Simulation summary

Calculations on the band of the O-H stretch of hydrogen-bonded OH bonded to Si (one mode per cell) at the reacting site after the step O-H* + (O)2Hf(C5H5)(NMe2)* → (O)3Hf(C5H5)* + HNMe2 (earlier: HfCp(NMe2)3 binds at O-H and loses NMe2 as HNMe2, then the grafted group loses NMe2 as HNMe2 to another O-H) on SiO₂ (amorphous, surface OH: 4.1 nm⁻²) (cell area 1.5 nm²) with rev-vdW-DF2 (remark: not checked against measurements; one small patch, and a learned potential made the glass; the product may have lower forms) yield an IIR per cell (E ⊥ surface) of 0.0 km/mol.